Computed values

Fe2CoRh in P4/mmm, tetragonal was studied in r²SCAN, where its bulk modulus B_0 equals 207 GPa.